Formula & Space group & Theory & Result \\
\hline
C$_{18}$H$_{20}$CoN$_{4}$O$_{6}$ & #2 & r2SCAN+rVV10 & electrons per atom (filled shells, C 2p) 2.6; band centre from the valence band top (filled shells, C 2p) -5.88 eV; electrons per atom (filled shells, O 2p) 4.8; band centre from the valence band top (filled shells, O 2p) -5.07 eV \\
Sr$_{2}$Ru$_{3}$O$_{8}$ & #12 & r²SCAN & electrons per atom (filled shells, Ru 4d) 5.9; band centre from the valence band top (filled shells, Ru 4d) -3.53 eV; electrons per atom (filled shells, O 2p) 5.0; band centre from the valence band top (filled shells, O 2p) -4.32 eV \\
Cu$_{2}$CdO$_{4}$ & #141 & r²SCAN & electrons per atom (filled shells, Cu 3d) 9.0; band centre from the valence band top (filled shells, Cu 3d) -2.87 eV; electrons per atom (filled shells, Cd 4d) 9.9; band centre from the valence band top (filled shells, Cd 4d) -6.87 eV; electrons per atom (filled shells, O 2p) 5.0; band centre from the valence band top (filled shells, O 2p) -2.99 eV \\
Cs$_{2}$Hg$_{3}$Ti$_{2}$S$_{8}$ & #2 & r2SCAN+rVV10 & electrons per atom (filled shells, Cs 5p) 6.0; band centre from the valence band top (filled shells, Cs 5p) -7.43 eV; electrons per atom (filled shells, Hg 5d) 9.9; band centre from the valence band top (filled shells, Hg 5d) -6.37 eV; electrons per atom (filled shells, Ti 3d) 2.7; band centre from the valence band top (filled shells, Ti 3d) -2.07 eV \\
LiNpTi$_{2}$O$_{8}$ & #12 & r²SCAN & electrons per atom (filled shells, O 2p) 4.6; band centre from the valence band top (filled shells, O 2p) -2.45 eV \\
NiPd$_{9}$Pt$_{2}$ & #123 & r²SCAN & electrons per atom (filled shells, Ni 3d) 8.6; band centre from the Fermi level (filled shells, Ni 3d) -2.05 eV; electrons per atom (filled shells, Pd 4d) 9.3; band centre from the Fermi level (filled shells, Pd 4d) -2.75 eV; electrons per atom (filled shells, Pt 5d) 9.0; band centre from the Fermi level (filled shells, Pt 5d) -2.94 eV \\
Y$_{3}$Mg$_{3}$C & #227 & r²SCAN & electrons per atom (filled shells, Y 4d) 2.2; band centre from the Fermi level (filled shells, Y 4d) -1.40 eV; electrons per atom (filled shells, C 2p) 3.4; band centre from the Fermi level (filled shells, C 2p) -1.82 eV \\
Y$_{3}$SnN$_{2}$ & #194 & r²SCAN & electrons per atom (filled shells, Y 4d) 1.7; band centre from the Fermi level (filled shells, Y 4d) -3.01 eV; electrons per atom (filled shells, Sn 5s) 1.5; band centre from the Fermi level (filled shells, Sn 5s) -7.32 eV; electrons per atom (filled shells, Sn 5p) 2.8; band centre from the Fermi level (filled shells, Sn 5p) -2.35 eV \\
KAsOF$_{4}$ & #14 & r²SCAN & electrons per atom (filled shells, O 2p) 4.9; band centre from the valence band top (filled shells, O 2p) -1.80 eV; electrons per atom (filled shells, F 2p) 5.6; band centre from the valence band top (filled shells, F 2p) -2.96 eV \\
lisiguangite (BiCuPtS$_{3}$) & - & r²SCAN & electrons per atom (filled shells, Bi 6s) 1.9; band centre from the valence band top (filled shells, Bi 6s) -10.81 eV; electrons per atom (filled shells, Bi 6p) 2.3; electrons per atom (filled shells, Cu 3d) 9.7; band centre from the valence band top (filled shells, Cu 3d) -2.04 eV; electrons per atom (filled shells, Pt 5d) 8.6 \\
BaAg$_{2}$PbF$_{8}$ & #82 & r²SCAN & electrons per atom (filled shells, Ag 4d) 9.9; band centre from the valence band top (filled shells, Ag 4d) -0.86 eV; electrons per atom (filled shells, Ba 5p) 5.9; band centre from the valence band top (filled shells, Ba 5p) -10.45 eV; electrons per atom (filled shells, Pb 6s) 0.9; band centre from the valence band top (filled shells, Pb 6s) -8.13 eV \\
Ca$_{3}$RuIn$_{3}$Sn$_{2}$ & #189 & r²SCAN & electrons per atom (filled shells, Sn 5s) 1.5; band centre from the Fermi level (filled shells, Sn 5s) -7.26 eV; electrons per atom (filled shells, Sn 5p) 3.5; band centre from the Fermi level (filled shells, Sn 5p) -1.94 eV \\
SrYAu & #129 & r²SCAN & electrons per atom (filled shells, Y 4d) 2.3; band centre from the Fermi level (filled shells, Y 4d) -1.69 eV; electrons per atom (filled shells, Au 5d) 9.6; band centre from the Fermi level (filled shells, Au 5d) -4.95 eV \\
Nb$_{2}$Ni$_{3}$Ge & #194 & r²SCAN & electrons per atom (filled shells, Nb 4d) 4.3; band centre from the Fermi level (filled shells, Nb 4d) -2.41 eV; electrons per atom (filled shells, Ni 3d) 8.8; band centre from the Fermi level (filled shells, Ni 3d) -2.40 eV; electrons per atom (filled shells, Ge 4s) 1.3; band centre from the Fermi level (filled shells, Ge 4s) -10.00 eV \\
Eu$_{3}$SbO$_{7}$ & #63 & r²SCAN & electrons per atom (filled shells, Sb 5p) 1.1; band centre from the valence band top (filled shells, Sb 5p) -5.20 eV; electrons per atom (filled shells, O 2p) 4.9; band centre from the valence band top (filled shells, O 2p) -2.79 eV \\
Nb$_{5}$Au$_{2}$ & #139 & r²SCAN & electrons per atom (filled shells, Nb 4d) 4.2; band centre from the Fermi level (filled shells, Nb 4d) -1.79 eV; electrons per atom (filled shells, Au 5d) 9.6; band centre from the Fermi level (filled shells, Au 5d) -5.18 eV \\
Ta$_{5}$VRu$_{6}$ & #71 & r²SCAN & electrons per atom (filled shells, Ta 5d) 3.8; band centre from the Fermi level (filled shells, Ta 5d) -3.30 eV; electrons per atom (filled shells, V 3d) 3.8; band centre from the Fermi level (filled shells, V 3d) -1.70 eV; electrons per atom (filled shells, Ru 4d) 7.3; band centre from the Fermi level (filled shells, Ru 4d) -3.13 eV \\
LaYBiAs & #160 & r2SCAN+rVV10 & electrons per atom (filled shells, Bi 6p) 3.8; band centre from the Fermi level (filled shells, Bi 6p) -1.75 eV; electrons per atom (filled shells, As 4s) 1.5; band centre from the Fermi level (filled shells, As 4s) -10.27 eV; electrons per atom (filled shells, As 4p) 3.9; band centre from the Fermi level (filled shells, As 4p) -2.32 eV \\
BaSiAs3 & P1 & r2SCAN+rVV10 & electrons per atom (filled shells, Ba 5p) 6.0; band centre from the Fermi level (filled shells, Ba 5p) -13.82 eV; electrons per atom (filled shells, Si 3p) 2.5; electrons per atom (filled shells, As 4s) 1.7; band centre from the Fermi level (filled shells, As 4s) -10.53 eV; electrons per atom (filled shells, As 4p) 3.8 \\
Ag$_{3}$GeF$_{8}$ & #21 & r²SCAN & electrons per atom (filled shells, Ag 4d) 9.7; band centre from the Fermi level (filled shells, Ag 4d) -1.85 eV; electrons per atom (filled shells, Ge 4s) 0.5; band centre from the Fermi level (filled shells, Ge 4s) -9.19 eV; electrons per atom (filled shells, Ge 4p) 0.7; band centre from the Fermi level (filled shells, Ge 4p) -6.54 eV \\
Sc$_{4}$Mg$_{3}$Ru & #123 & r²SCAN & electrons per atom (filled shells, Sc 3d) 2.0; band centre from the Fermi level (filled shells, Sc 3d) -1.30 eV; electrons per atom (filled shells, Ru 4d) 7.5; band centre from the Fermi level (filled shells, Ru 4d) -2.20 eV \\
Zr3Ni4Ge4 & Immm & r²SCAN & electrons per atom (filled shells, Ge 4p) 3.1; band centre from the Fermi level (filled shells, Ge 4p) -3.80 eV \\
Y$_{3}$CBr$_{5}$ & #2 & r2SCAN+rVV10 & electrons per atom (filled shells, Y 4d) 1.8; band centre from the valence band top (filled shells, Y 4d) -4.02 eV; electrons per atom (filled shells, C 2p) 3.2; band centre from the valence band top (filled shells, C 2p) -4.57 eV; electrons per atom (filled shells, Br 4p) 5.4; band centre from the valence band top (filled shells, Br 4p) -5.35 eV \\
Sc$_{8}$Ga$_{2}$Sn & #12 & r²SCAN & electrons per atom (filled shells, Sc 3d) 1.9; band centre from the Fermi level (filled shells, Sc 3d) -1.17 eV; electrons per atom (filled shells, Ga 4s) 1.3; band centre from the Fermi level (filled shells, Ga 4s) -6.54 eV; electrons per atom (filled shells, Ga 4p) 2.9; band centre from the Fermi level (filled shells, Ga 4p) -2.00 eV \\
Bi$_{3}$O$_{4}$F & #15 & r²SCAN & electrons per atom (filled shells, Bi 6s) 1.7; band centre from the valence band top (filled shells, Bi 6s) -8.23 eV; electrons per atom (filled shells, Bi 6p) 1.4; band centre from the valence band top (filled shells, Bi 6p) -3.54 eV; electrons per atom (filled shells, O 2p) 5.0; band centre from the valence band top (filled shells, O 2p) -2.54 eV \\
YPtAl$_{3}$ & #62 & r²SCAN & electrons per atom (filled shells, Y 4d) 2.2; band centre from the Fermi level (filled shells, Y 4d) -2.03 eV; electrons per atom (filled shells, Pt 5d) 9.0; band centre from the Fermi level (filled shells, Pt 5d) -4.66 eV; electrons per atom (filled shells, Al 3p) 2.2; band centre from the Fermi level (filled shells, Al 3p) -3.43 eV \\
Pd$_{3}$Pt$_{2}$Al & #65 & r²SCAN & electrons per atom (filled shells, Pd 4d) 9.3; band centre from the Fermi level (filled shells, Pd 4d) -2.98 eV; electrons per atom (filled shells, Pt 5d) 9.0; band centre from the Fermi level (filled shells, Pt 5d) -3.11 eV; electrons per atom (filled shells, Al 3p) 2.0; band centre from the Fermi level (filled shells, Al 3p) -4.32 eV \\
NaTlCeS$_{3}$ & #11 & r2SCAN+rVV10 & electrons per atom (filled shells, S 3p) 4.6; band centre from the valence band top (filled shells, S 3p) -1.85 eV \\
RuInSn & P4/nmm & r²SCAN & electrons per atom (filled shells, Sn 5s) 1.2; band centre from the Fermi level (filled shells, Sn 5s) -7.92 eV; electrons per atom (filled shells, Sn 5p) 2.5; band centre from the Fermi level (filled shells, Sn 5p) -3.51 eV \\
Ca$_{2}$RhPt$_{3}$Sb$_{4}$ & #115 & r²SCAN & electrons per atom (filled shells, Rh 4d) 8.6; band centre from the Fermi level (filled shells, Rh 4d) -2.31 eV; electrons per atom (filled shells, Pt 5d) 9.2; band centre from the Fermi level (filled shells, Pt 5d) -3.79 eV; electrons per atom (filled shells, Sb 5s) 1.7; band centre from the Fermi level (filled shells, Sb 5s) -10.07 eV \\
Ba$_{2}$SrCaSb$_{2}$O & #71 & r2SCAN+rVV10 & electrons per atom (filled shells, Ba 5p) 6.0; band centre from the valence band top (filled shells, Ba 5p) -13.46 eV; electrons per atom (filled shells, Sb 5s) 1.8; band centre from the valence band top (filled shells, Sb 5s) -8.12 eV; electrons per atom (filled shells, Sb 5p) 4.9; band centre from the valence band top (filled shells, Sb 5p) -1.26 eV \\
NaPuVBr6 & P-31c & r2SCAN+U & electrons per atom (filled shells, Pu 6d) 1.8; electrons per atom (filled shells, Pu 5f) 5.3; band centre from the valence band top (filled shells, Pu 5f) -1.05 eV; electrons per atom (filled shells, V 3d) 3.6; band centre from the valence band top (filled shells, V 3d) -0.71 eV; electrons per atom (filled shells, Br 4p) 5.4 \\